## Sc2Fe3Al in P6_3/mmc, (10-10) face, 8.6 Å thin film
DFT (PBEsol) results
surface energy per unit area: 2.16 J m-2

## W2RuSe4 in P-1, (001) face, 13.4 Å thin film
DFT (PBEsol) results
surface energy per unit area: 0.29 J m-2

## HgSbTeI in Cm, (010) face, 4.2 Å thin film
HSE06 hybrid DFT results
surface energy per unit area: 0.12 J m-2

## K6O2Se in P-31m, (11-20) face, 13.8 Å thin film
DFT-LDA results
remark: doubtful: it includes the strain energy of another functional's geometry
surface energy per unit area: 0.36 J m-2

## PtCu4Ga in P-3m1, (10-10) face, 10.8 Å thin film
r2SCAN meta-GGA results
surface energy per unit area: 1.36 J m-2

## Cd4ZnSeTe4 in I-4m2, (100) surface, 9.0 Å film
DFT (PBEsol) results
surface energy per unit area: 0.28 J m-2

## BiSO3F in P2_1/m, (110) face, 7.6 Å thin film
HSEsol+SOC results
remark: doubtful: it includes the strain energy of another functional's geometry
surface energy per unit area: 0.25 J m-2

## η-Ti3N2, (11-20) face, 7.5 Å thin film
PET-MAD-S 1.6 (machine-learned potential) results
surface energy per unit area: 2.91 J m-2

## L12 Pt3Sn, (311) face, 6.0 Å thin film
r2SCAN+D3(BJ)-ATM+SOC results
remark: doubtful: it includes the strain energy of another functional's geometry
surface energy per unit area: 1.87 J m-2

## Mg4Pd5Au in P4/mmm, (110) surface, 4.5 Å film
r2SCAN meta-GGA results
surface energy per unit area: 1.13 J m-2

## La6Ag5Al in Cmmm, (100) face, 7.9 Å thin film
HSE06 hybrid DFT results
remark: doubtful: it includes the strain energy of another functional's geometry
surface energy per unit area: 0.81 J m-2

## Co5Ni in P-62m, (10-10) surface, 7.4 Å film
HSE06 hybrid DFT results
remark: doubtful: it includes the strain energy of another functional's geometry
surface energy per unit area: 1.19 J m-2

## pyrite-type GeN2 in Pa-3, (110) surface, 9.9 Å film
PET-OMat-S (machine-learned potential) results
surface energy per unit area: 1.97 J m-2

## FeAl6Ge2 in P-62m, (10-10) face, 17.5 Å thin film
DFT (PBEsol) results
surface energy per unit area: 0.90 J m-2

## Sr3CoC3N3 in P63/m, (0001) surface, 10.7 Å film
PET-OMat-S (machine-learned potential) results
surface energy per unit area: 0.45 J m-2

## V2WSi6 in C222, (001) surface, 19.1 Å film
OFR2 results
remark: doubtful: it includes the strain energy of another functional's geometry
surface energy per unit area: 2.22 J m-2

## BaRhPd2Ga4 in R-3m, (11-20) face, 4.2 Å thin film
MACE-MPA-0 (machine-learned potential) results
surface energy per unit area: 0.81 J m-2

## CaLaCuTe3 in P2_1/m, (110) face, 7.7 Å thin film
r2SCAN meta-GGA results
surface energy per unit area: 0.45 J m-2

## VNi2Zn in P4/mmm, (110) face, 9.0 Å thin film
HISS results
remark: doubtful: it includes the strain energy of another functional's geometry
surface energy per unit area: 2.24 J m-2

## AgCd2GaS4 in I-42m, (100) surface, 11.5 Å film
PET-OMAD-S (machine-learned potential) results
surface energy per unit area: 0.65 J m-2

## hexagonal K3Bi in P63/mmc, (0001) surface, 21.7 Å film
r2SCAN+SOC results
remark: doubtful: it includes the strain energy of another functional's geometry
surface energy per unit area: 0.20 J m-2

## BaAuSbSe3 in P2_1/m, (010) face, 8.1 Å thin film
HSE06 hybrid DFT results
remark: doubtful: it includes the strain energy of another functional's geometry
surface energy per unit area: 0.01 J m-2

## HgZn2SSe2 in Cm, (010) face, 4.0 Å thin film
r2SCAN meta-GGA results
surface energy per unit area: 0.28 J m-2

## PtPd5Ag4 in P4/mmm, (110) face, 7.9 Å thin film
EAM (force field) results
surface energy per unit area: 1.40 J m-2